- AgCuIn2S4 (I-42m): N12 C13 55.74 GPa, C33 81.76 GPa, C44 31.97 GPa, median ħω of optical transitions 4.511 eV, Poisson's ratio (Hill) 0.343, vL (polycrystal) 4.431 km/s